Computed values

| crystal | case | theory | remark | energy barrier from the adsorbed reactants to the transition state [eV] | E_TS (relative to separated reactants) [eV] | activation energy of the reverse reaction [eV] | overall activation barrier ΔE‡ (largest uphill difference between any state and a subsequent one) [eV] |
|---|---|---|---|---|---|---|---|
| SiO2 (amorphous, free surface OH: 1.4 nm⁻²) | etch step (*O)2SiF2 + H2O(g) → (*O)SiF2(OH) + *OH (H2O breaking the Si-O back bond; once the site has reacted with 1 HF), Si center, neighbors before reaction F (1.58 Å), F (1.58 Å), O (1.59 Å) and O (1.61 Å), scission of the 1.61 Å bond, 1.45 nm² cell | HSE06-D3(BJ)//r2SCAN+rVV10 | r2SCAN+rVV10 missed its lab check on barriers; one patch of a glass that a learned potential made; one site of one small amorphous model; the surface is metastable, as it has a lower form | 1.25 | 0.84 | 1.65 | 1.25 |